Calculated properties

PET-OMAD-S (machine-learned potential) predicts that TiO2 in P3221 (+1.6% biaxial strain in the (0001) plane, other dimensions held) (remark: without LO-TO splitting) has a maximum zone-center phonon frequency (no LO-TO splitting) of 935 cm⁻¹. Experiment gives unstrained TiO2 (rutile, P42/mnm) a highest zone-centre phonon of 826 cm⁻¹ (single crystal, B2g mode).

MACE-MPA-0 (machine-learned potential) gives Ni₂Co₄Fe₃Si₃ in P3̄m1 (biaxially strained by +2% in the (0001) plane, cell otherwise fixed) a strain-induced change in total energy of 13.36 meV atom⁻¹ and an average of the two in-plane principal stresses (tension taken as positive) of 9.088 GPa.

r2SCAN+rVV10 gives Ta₂TiCN₂ in P3̄m1 an electronic density of states near the Fermi level (within about 0.2 eV) of 0.388 states/eV per atom.

DFT (PBEsol) predicts that IrMo in R3̄m (+1.5% (0001) biaxial strain) has a cell parameter a of 2.773 angstrom, a unit-cell edge length c of 13.45 angstrom, a theoretical density of 16.02 g/cm³, a mean NN distance of 2.754 angstrom, a shortest center-to-vertex distance in the Ir coordination polyhedron of 2.754 angstrom and a distance from iridium to the furthest atom in its first coordination sphere of 2.773 angstrom.

DFT (PBEsol) gives Pt₂LaSi₂ in I4/mmm a theoretical density of 10.86 g/cm³, a mean NN distance of 2.610 angstrom, a cell parameter a of 4.238 angstrom, a unit-cell edge length c of 9.969 angstrom and an average distance from the La site to its 16 nearest neighbors of 3.253 angstrom.

DFT (PBEsol) predicts that MnFe2Pd3Ni6 in Pm (-0.75% uniaxial strain along [001]) has a magnetic moment of 1.2 Bohr magnetons per atom.

r2SCAN meta-GGA gives strontium digallide (SrGa₂) in P6/mmm a formation energy from the elements of -0.6 eV/atom.

BLYP gives rock-salt aluminum nitride a G_Hill of 195.8 GPa, a polycrystalline Young's modulus (Hill) of 454.7 GPa and an energy relative to wurtzite of 292.3 meV atom⁻¹. Experiment gives AlN (P63mc) a shear modulus of 131 GPa (ceramic, average over several tests, plate impact tests). Experiment gives AlN (hexagonal, P63mc) a Young's modulus of 350 GPa (ceramic).

DFT (PBE) gives Al₄InSb₅ in Cm a calculated min. direct gap of 1.125 eV.

DFT (PBE) predicts that Cr6Fe6C in Fd-3m has a magnetic moment of 0.3 Bohr magnetons per atom.

r2SCAN+rVV10 predicts that Zr₅PbBa₄O₁₅ in Cmmm (remark: doubtful) has a directionally averaged hole effective mass (harmonic mean) of 1.361 m₀.

vdW-DF-cx gives AlInO₃ in I4/mcm (at the lattice parameters of YAlO₃) a calculated min. direct gap of 0.583 eV.

DFT (PBE) predicts that an atomically thin sheet of niobium ditelluride (NbTe₂) (remark: without LO-TO splitting) has a maximum zone-center phonon frequency (no LO-TO splitting) of 241 cm⁻¹.

AM05 predicts that MoIrK₂O₆ in P4/mmm has a magnetic moment of 0.1 Bohr magnetons per atom.

SCAN gives Hf2ZrNbO8 in Pmm2 an average volume per atom of 11 A^3/atom.

HSEsol predicts that an atomically thin sheet of vanadium diselenide (VSe₂) (uniaxial strain of +1% parallel to the shortest primitive vector) (remark: not the ground state; doubtful) has a maximum local spin moment of 1.481 μB.